Calculated properties

At the transition-state theory on r²SCAN+rVV10 level, the reaction [CH2O3S]H* + RuO4 → [CH2O3S]ORuO2(OH)* at a full inhibitor layer of methanesulfonic acid (bound by MeSO3H → CH3SO3* + ½ H2; 5.7 per nm²) on clean Ru(0001) surface (at a gas pressure of 10 Pa, in a 1.57 nm² simulation cell) (remark: not checked against measurements; each molecule is taken to wait as the bound ion; the adsorbed precursor is ionized, so this holds only at about one per cell; with estimated vibrations) shows a log10 of the net rate per site in s⁻¹, ignoring competing reactions (150 °C) of -4.0, a log10 of the net rate per site in s⁻¹, ignoring competing reactions (250 °C) of -1.1 and a log10 of the net rate per site in s⁻¹, ignoring competing reactions (350 °C) of 0.8.